formula & case & method & remark & segregation energy relative to the film midplane, with E$_{seg}$ < 0 meaning segregation is favourable [eV per Mg] \\
\hline
β-Ga$_2$O$_3$(100) slab in vacuum (6 cation layers, bulk space group C2/m) & indexed on a 12.2 × 3.0 × 5.8 Å cell, 2×1 cell, bare, doped with 1 Mg for Ga and 1 interstitial H per 35 Å² cell, dopants in the second cation layer & one-shot HSE06 on r²SCAN+rVV10 orbitals and geometries & the same calculation in r2SCAN+rVV10 missed its lab check & -0.029 \\